DFT results

α-cristobalite SiO2(101) with 4.9 single silanols per nm², band of the Si-O stretch of OH bonded to Si (mixed with the motion of the slab's own bonds; 2 modes per cell) at the reacting site before the step O-HfI3* + H → O-HfI2* + HI (earlier: HfI4 binds at O-H and loses I as HI), 1.6 nm² cell
functional: PBEsol
remark: such values missed their lab check in r2SCAN+rVV10
intensity-weighted mean harmonic frequency: 931 1/cm